DFT results

compound & symmetry & system & functional & remark & result \\
\hline
the reaction RuCl(CO)3* → Ru(CO)3* + Cl* on Al/Ru-terminated RuAl(110) & - & - & optB88-vdW//rev-vdW-DF2 & the same calculation in rev-vdW-DF2 missed its lab check & forward barrier E$_a$,fwd, referenced to the adsorbed reactant 0.24 eV \\
amorphous gallium-zinc oxide (1:5 Ga:Zn) & - & O atom (neighbours Zn at 1.98 Å (which has 4 O), Zn at 2.00 Å (4 O), Zn at 2.03 Å (4 O), Zn at 2.04 Å (4 O)), quenched structure 4, no defects, broadening of 1 eV, energy axis shifted so the ZnO peak matches experiment & LAK with a full core hole on r2SCAN geometries & such values missed their lab check; a learned potential made the glass & oxygen K-edge XAS onset (0.25 Mb cross-section threshold) 532.02 eV; O K-edge XAS intensity-weighted average energy (IWAE, 528–548 eV) 538.30 eV; O K-edge XANES peak energy (peak 1 of 4) 534.7 eV; hν at the 2nd of 4 O K-edge absorption maxima 537.0 eV; energy of the 3rd of 4 peaks in the O K-edge XAS spectrum 542.8 eV; energy of the 4th of 4 peaks in the oxygen K-edge X-ray absorption spectrum 545.4 eV \\
low-cristobalite SiO$_2$ (101) facet terminated by single silanols at 4.9/nm² & - & C atom (in C2H5Cl2HfO2; bonded to 2 H, O and C; one of 2 alike) of the adsorbed product of the step O-HfCl3* + glycol → O-HfCl2(OCH2CH2OH)* + HCl (earlier: HfCl4 binds at O-H and loses Cl as HCl), coverage 0.61 × 10¹⁴ cm⁻² & PBEsol ΔSCF on r2SCAN+rVV10 geometries & not checked against measurements; the product may have lower forms & core-level C 1s binding-energy shift (relative to C bonded to 2 H, O and C in gaseous glycol, a mean over 2 such atoms) 0.08 eV \\
hafnium zirconate & Pc & $\mathrm{C_{O}}$-$\mathrm{Ta_{Hf}}$, polar orthorhombic phase, Hf and Zr in alternate (001) planes, charge 0, spin 1/2, on the O site with 2 Hf and 1 Zr at a mean 2.11 Å, about C1 symmetry, nucleus: O with 1 Hf at 2.13 Å, 2 Zr at 2.15 to 2.28 Å and 1 Ta at 2.21 Å, 2.73 Å from the atom with the most spin & r2SCAN on HSE06 geometries & this charge is never the stable one & ¹⁷O quadrupolar coupling constant C$_Q$ -2.20 MHz; ∫(ρ↑ − ρ↓) dV over the atom's Voronoi cell 0.045 electrons \\
hexagonal lanthanum sesquioxide & - & $\mathrm{Pt_{i}}$ diffusion, path: the lowest for long-range travel within one plane, charge +2 & DFT-r2SCAN & a rival form or path lies close; not checked against measurements & ΔP$_{min}$, lowest principal value of the transition-state elastic dipole tensor less the orientational average of the ground-state one (P > 0 for expansion) -3.9 eV; middle principal value of the elastic dipole difference between the transition state and the orientational average of the ground state, positive for expansion -2.3 eV; maximum eigenvalue of the elastic dipole difference P$_{saddle}$ − ⟨P$_{gs}$⟩, with ⟨ ⟩ the average over orientations (positive = expansive) 11.2 eV \\
bare (111)-oriented palladium surface & - & ordered monolayer of the amine C6H7N (R-NH2 → RNH2*, R = phenyl), coverage 5.09 molecules nm⁻², 2 per surface cell & rev-vdW-DF2 & this kind of calculation missed its lab check; r2SCAN+rVV10's magnetism here may be an artefact; such tilts were far too large; not every molecule is bonded to the surface; without spin, though the layer may be magnetic & mean θ$_{tilt}$ (tail axis to surface normal) 43 deg \\
dimerized Ge(100)-(2×1) with one terminal Ge-Cl bond per dimer atom & - & etch step (*Ge)2GeCl2 + H2O(g) → (*Ge)GeCl2(OH) + *GeH (H2O breaking the Ge-Ge back bond; once the site has reacted with 1 Cl2), in-plane cell area of 1.28 nm² & HSE06-D3(BJ)//r2SCAN+rVV10 with a ωB97M-V cluster correction & r2SCAN+rVV10 missed its lab check on barriers; a higher saddle may lie on the way; includes the strain of a crowded layer; the saddle covers only a later part of the step; the saddle covers only part of the step & E$_a$,rev 0.89 eV \\
bare GaN(10-10) & - & intact adsorbed AlEt3, coverage 1.01 per nm² & r2SCAN on r2SCAN+rVV10 geometries & at best metastable, as a reacted form is lower & ΔE$_{vac}$ relative to the adsorbate-free surface -0.62 eV \\
β-gallium sesquioxide & C2/m & $\mathrm{Ca_{Ga}}$-$\mathrm{N_{O}}$, charge +3, at a 6-fold site of Ga and a 3-fold site of O, C1 symmetry, local vibrational mode: the 2nd highest of 2, an asymmetric O-N-O stretch & PBEsol at r2SCAN's lattice & its lab check passed, but had no case like this & mode frequency (harmonic) 948 1/cm \\
interstitial O near the GeO$_2$/Ge(001) interface & - & interface 1, 1.2 Å deep in Ge, 2 bonded Ge neighbours when charged 0, 2 when charged -2 & DFT-HSE06 & one site in one model; one charge is only metastable; its rebonding leaves an atom further out short of a bond; not converged with the cell's size; its depth differs with its charge; this method missed its lab check; includes rebonding & vertical (Franck–Condon) transition level from charge state -1 to 0, above E$_V$ of Ge -0.12 eV; ionic relaxation energy in charge state 0 after a vertical transition from charge state -1 1.72 eV; mass-weighted distortion ΔQ (0/-1) 20.9 amu^½ Å \\
(OH + H)/AlN(10$\bar{1}$0) (1 OH per top Al site, 1 H per top N site) & - & etch step *Al + *OH + HF(g) + H2O(g) → *Al-F + H2O(g) + H2O(g) (HF turning OH into H2O, with H2O as the proton's relay), in-plane cell area of 0.93 nm² & r2SCAN+rVV10 & the surface is metastable, as it has a lower form & Al-F distance at the transition state (a bond that the reaction forms) 2.56 Å; O···H distance in the TS, shorter of the two bonds that form 1.14 Å; O-H bond length at the saddle point, longer of two new bonds 1.20 Å; scissile F–H bond length in the transition structure 1.20 Å; scissile O–H bond length in the transition structure 1.21 Å; scissile O–Al bond length in the transition structure 1.81 Å \\
monoclinic HfO2 & P21/c & Ti on Hf's site next to a vacancy of O, on the O site with 3 Hf neighbours at a mean 2.08 Å, net spin 0 μB at charge +2 and 1 μB at charge +1 & DFT-HSE06 & the host also self-traps holes; such values missed their lab check & emission FWHM at 0 K for hole capture in charge state +1 0.56 eV \\